DFT results

| compound | system | functional | remark | result |
|---|---|---|---|---|
| amorphous InGaZnO4 (cooled at 270 K/ps) | O atom (neighbours Zn at 1.93 Å (which has 4 O), Zn at 2.05 Å (4 O), In at 2.18 Å (6 O), In at 2.39 Å (6 O); 2.59 Å from the defect) at an O vacancy (charge 0; the missing O was bonded to 1 In, 1 Ga and 2 Zn; nearest metals Ga at 1.5 Å, Zn at 1.8 Å, In at 2.3 Å, Zn at 2.6 Å and Ga at 3.4 Å) | LAK ΔSCF on r2SCAN geometries | not checked against measurements; a learned potential made the glass; the structure isn't a minimum in HSE06; includes a lasting rearrangement of the glass | O 1s XPS binding energy shift vs. the mean over O atoms in the defect-free film -0.39 eV |
| pristine Cu(100) | ordered monolayer of the thiol C8H18S (R-SH → RS* + ½ H2, R = octyl) | r2SCAN+rVV10 on rev-vdW-DF2 geometries | this kind of calculation missed its lab check; without the metal adatoms that real thiolates bind | molecular areal density of lowest energy per molecule (candidates 3.94, 4.51 and 5.26) 3.94 molecules/nm² |
| polar orthorhombic (Pca21) Hf0.5Zr0.5O2 with In on 3.12% of the cation sites and Ta on 3.12% of the cation sites | stress-free, one quasi-random Hf15Zr15InTaO64 cell | HSE06 hybrid DFT | not checked against measurements | lattice constant a 5.258 angstrom; lattice constant b 5.043 angstrom; lattice parameter c 5.072 angstrom |
| aqueous Si–N bond cleavage by HF2⁻ at a SiH-NH corner site of the Si4(NH)6 cage model of silicon nitride (other corners H-terminated) | 3 further explicit waters, etchant at 1 mol/L, associative path | ωB97M-V/C-PCM//B3LYP-D4 | this method missed its lab check; ωB97M-V's Si-N barriers are far below those from measured etch rates | Gibbs free energy barrier at 25 °C (largest rise from the reactants or any preceding minimum) 52.5 kJ/mol; per-bond log10 TST rate (rate in s⁻¹) for 1 M etchant at T = 25 °C 3.6 |
| regular O atom near the a-HfO2/a-In3GaZn2O8 interface | 3.4 Å into the amorphous HfO2 from interface 1, total charge +1, reaction: among the atoms of O-H, a step that breaks O-H and forms Zn-O and O-H | HSE06 + transition-state theory with a kT/h prefactor | one path at one site in one model; a more direct path may be much lower; not checked against measurements | decadic logarithm of the forward rate constant in 1/s, corrected for zero-point energy, at 125 °C -3.3; decadic logarithm of the forward rate constant in 1/s, corrected for zero-point energy, at 400 °C 3.6; log10(k_rev/s⁻¹) with zero-point energy correction at 125 °C -3.3; log10(k_rev/s⁻¹) with zero-point energy correction at 400 °C 3.5 |
| hydroxylated anatase TiO2(001) surface with a terminal OH density of 4.7 nm⁻² | reaction O-Ti(OiPr)3* + O3 → O-Ti(OiPr)2(OCMe2-OOOH)* (oxidant's insertion; following O-H* + Ti(OiPr)4 → O-Ti(OiPr)3* + iPrOH; the grafted Ti is bonded to one O and one OH of the surface), 1.28 nm² cell | r2SCAN+rVV10 | - | d(C–O) at the TS (bond formed) 3.73 angstrom; d(H–O) at the TS (bond formed) 1.42 angstrom; d(C–H) at the TS (bond cleaved) 1.21 angstrom; lower bound on the magnitude of the imaginary frequency at the transition state 181 cm^-1 |
| bare p(2×2) buckled-dimer (100) surface of silicon modified by adding 5.1 HCl per square nanometer | recoil ejection of SiHCl from the surface, kick along the outward normal to the group SiHCl as a whole, which has 2 Si-Si bonds to the surface and whose Si lies 1.93 Å below the highest atom, 1.18 nm² cell at 0 K, one trajectory after a recoil of 6.046 eV | r2SCAN molecular dynamics | - | force on SiHCl at 13.68 fs (positive back toward the surface) 2.99 eV/Å; force on SiHCl at 26.87 fs (positive back toward the surface) 3.56 eV/Å; force on SiHCl at 44.47 fs (positive back toward the surface) 3.47 eV/Å; force on SiHCl at 75.27 fs (positive back toward the surface) 1.62 eV/Å; force on SiHCl at 138.68 fs (positive back toward the surface) 0.06 eV/Å; force on SiHCl at 217.17 fs (positive back toward the surface) -0.12 eV/Å |
| surface-fluorinated bixbyite-type Y2O3(111) with 3.1 F atoms/nm² in bridging positions | etch step *YF2 + HCl(g) → *YF2-Cl + H (on 1 O) (HCl splitting its H-Cl bond), 1.94 nm² cell | r2SCAN+rVV10 | charges from the smooth valence density | combined Bader charge of the atoms originally in the gas phase, with the products still adsorbed -0.11 e |